DFT results

1. clean p(2×2)-reconstructed Si(100) surface with buckled dimers, etch step CH3Cl(g) → CH3 (on 1 Si) + Cl (on 1 Si) (CH3Cl breaking its C-Cl bond), 1.18 nm² surface cell: HSE06-D3(BJ)//r²SCAN+rVV10 (remark: not checked against measurements) adsorption energy of the reactant in the initial state, negative when bound -0.70 eV, ΔE from the separated reactants to the product -3.22 eV
2. amorphous SiO2 with 4.1 OH per nm², reaction O-H* + SiMe3(NEt2) → O-SiMe2(NEt2)* + CH4 (first ligand exchange), 1.45 nm² cell: HSE06-D3(BJ)//r²SCAN+rVV10 (remark: not checked against measurements; one patch of a glass that a learned potential made) ΔE_ads before reaction (negative if bound) -1.12 eV, reaction energy with both reactants and products at infinite separation -1.76 eV, energy of reaction from isolated reactants to isolated products, at the best site identified -2.13 eV, E(adsorbed products) − E(separated reactants), before desorption -1.96 eV, desorption energy of the gas-phase product 0.20 eV
3. Si0.5Ge0.5(100)-(2×1) with one F per dimer atom, etch step (*Ge)(*Si)SiF2 + HF(g) → (*Si)SiF3 + *GeH (HF breaking the Si-Ge back bond; once the site has reacted with 1 F2), Si centre initially coordinated by F at 1.59 and 1.59 Å, Si at 2.34 Å and Ge at 2.38 Å, 1.22 nm² supercell: ωB97M-V//r²SCAN+rVV10 (remark: not checked against measurements; one random arrangement of the alloy) adsorption energy of the reactant in the initial state, negative when bound -0.51 eV, ΔE from the separated reactants to the product -1.09 eV
4. monoclinic HfO2(001) with a bridging hydroxyl coverage of 7.6 OH/nm², reaction O-H* + AlMe2Cl → O-AlMeCl* + CH4 (first ligand exchange), 1.06 nm² surface cell: ωB97M-V//r²SCAN+rVV10 (remark: not checked against measurements) ΔE_ads before reaction (negative if bound) -2.32 eV, reaction energy with both reactants and products at infinite separation -3.94 eV, E(adsorbed products) − E(separated reactants), before desorption -4.23 eV, desorption energy of the gas-phase product 0.29 eV
5. hydroxylated alpha-Al2O3 (0001) surface with 15.3 bridging OH groups per square nanometre, reaction O-H* + AlMe2Cl → O-AlMeCl* + CH4 (first ligand exchange), 1.37 nm² surface cell: rev-vdW-DF2//r²SCAN+rVV10 (remark: not checked against measurements) ΔE_ads before reaction (negative if bound) -1.79 eV, reaction energy with both reactants and products at infinite separation -2.42 eV, energy of reaction from isolated reactants to isolated products, at the best site identified -2.84 eV, E(adsorbed products) − E(separated reactants), before desorption -2.61 eV, desorption energy of the gas-phase product 0.19 eV
6. bare Ir(111) surface, reaction MoO2Cl2 → MoOCl2* + O* (dissociative adsorption), 1.02 nm² surface cell: RPBE//r²SCAN+rVV10 (remark: not checked against measurements) ΔE_ads before reaction (negative if bound) 0.68 eV, ΔE_rxn from the separated reactants to the product 0.51 eV, reaction energy at the most stable site found, from separated reactants to product 0.57 eV
7. amorphous Si3N4 terminated with 4.3 F atoms and 4.3 NH groups per nm², etch step (*N)2SiF2 + FNO(g) → (*N)SiF3 + *N(NO) (FNO breaking the Si-N back bond; once the site has reacted with 1 HF), Si site with initial bond lengths Si-F 1.58, 1.58 Å and Si-N 1.72, 1.74 Å, breaking the 1.72 Å bond, 1.16 nm² cell: rev-vdW-DF2//r²SCAN+rVV10 (remark: not checked against measurements; one patch of a glass that a learned potential made; one site of one small amorphous model; the surface is metastable, as it has a lower form) energy of adsorption before reaction (negative = favourable) -0.41 eV, reaction energy from separated reactants to product at the most favorable site found -1.40 eV
8. 2×1-reconstructed clean Ge(001), reaction SiH4(g) → SiH3* + H* (dissociative adsorption) at neighbouring atoms of two dimers in one row (bare Ge and bare Ge), 2.56 nm² surface cell: RPBE//r²SCAN+rVV10 (remark: not checked against measurements) ΔE_ads before reaction (negative if bound) 0.22 eV, ΔE_rxn from the separated reactants to the product -0.64 eV